formula; system; functional; remark; result
amorphous In-Ga-Zn oxide (In:Ga:Zn = 1:2:1); "O atom (bonded to 2 Ga and 2 Zn; 3.00 Å from the defect) at interstitial H (charge -1; as H on metal; nearest metals Zn at 1.6 Å, Zn at 1.8 Å, Zn at 2.9 Å, In at 3.3 Å and Ga at 3.5 Å)"; r²SCAN; "such values missed their lab check; a learned potential made the glass; usually not the lowest form at this charge; includes a lasting rearrangement of the glass"; "quadrupole coupling C_Q of ¹⁷O 2.76 MHz; field-gradient asymmetry η 0.65"
amorphous In-Zn oxide (In:Zn = 1:2); "O atom (bonded to 2 In and 1 Zn; to 2 In and 2 Zn without the defect; 3.86 Å from the defect) at an O vacancy (charge +2; the missing O was bonded to 2 In and 1 Zn; nearest metals In at 2.1 Å, Zn at 2.2 Å, In at 2.3 Å, Zn at 2.6 Å and Zn at 3.2 Å)"; LAK on r²SCAN geometries; "such values missed their lab check; a learned potential made the glass"; quadrupole coupling C_Q of ¹⁷O 3.88 MHz
amorphous oxide of Ga and Zn in the atomic ratio 2:1; "O atom (bonded to 2 Ga and 1 Zn; 3.09 Å from the defect) at an O vacancy (charge 0; the missing O was bonded to 2 Ga and 1 Zn; nearest metals Ga at 1.4 Å, Ga at 1.7 Å, Zn at 2.3 Å, Ga at 3.1 Å and Ga at 3.1 Å)"; LAK on r²SCAN geometries; "such values missed their lab check; a learned potential made the glass"; quadrupole coupling C_Q of ¹⁷O 4.94 MHz
amorphous In2O3; "O atom (bonded to 3 In; 3.23 Å from the defect) at an O vacancy (charge 0; the missing O was bonded to 3 In; nearest metals In at 1.9 Å, In at 2.0 Å, In at 2.3 Å, In at 2.5 Å and In at 3.4 Å)"; r²SCAN; "such values missed their lab check; a learned potential made the glass; it may ionize in a larger cell; includes a lasting rearrangement of the glass"; "quadrupole coupling C_Q of ¹⁷O 4.00 MHz; field-gradient asymmetry η 0.59"
amorphous In-Ga-Zn oxide (In:Ga:Zn = 5:1:6); "O atom (bonded to 3 In and 1 Zn; 2.71 Å from the defect) at an O vacancy (charge +2; the missing O was bonded to 2 In and 2 Zn; nearest metals In at 2.2 Å, Zn at 2.5 Å, Zn at 2.5 Å, Zn at 2.9 Å and Zn at 3.2 Å)"; LAK on r²SCAN geometries; "such values missed their lab check; a learned potential made the glass; includes a lasting rearrangement of the glass"; quadrupole coupling C_Q of ¹⁷O 2.11 MHz
amorphous multicomponent oxide with In, Ga and Zn cations in a mole ratio of 10:1:1; "O atom (bonded to 3 In and 1 Zn; 3.15 Å from the defect) at interstitial H (charge +1; as a hydroxyl; nearest metals In at 2.7 Å, In at 2.7 Å, In at 2.9 Å, Zn at 3.1 Å and In at 3.1 Å)"; LAK on r²SCAN geometries; "such values missed their lab check; a learned potential made the glass"; quadrupole coupling C_Q of ¹⁷O 3.35 MHz
amorphous multicomponent oxide with In, Ga and Zn cations in a mole ratio of 3:1:1; "O atom (bonded to 2 In, 1 Ga and 1 Zn; 2.71 Å from the defect) at an O vacancy holding one H (charge -1; as H on metal; the missing O was bonded to 2 In and 1 Ga; nearest metals In at 2.0 Å, Ga at 2.2 Å, In at 2.3 Å, In at 3.4 Å and Ga at 3.6 Å)"; r²SCAN; "such values missed their lab check; a learned potential made the glass; metals trap two of the electrons, and in HSE06 such forms are almost never as stable as charge +1"; "quadrupole coupling C_Q of ¹⁷O 4.35 MHz; field-gradient asymmetry η 0.32"
amorphous oxide of Ga and Zn in the atomic ratio 1:2; O atom (bonded to 1 Ga and 3 Zn at 1.85 to 2.08 Å), pristine, quenched model 6; HSE06 on r²SCAN geometries; "such values missed their lab check; a learned potential made the glass"; quadrupole coupling C_Q of ¹⁷O -2.35 MHz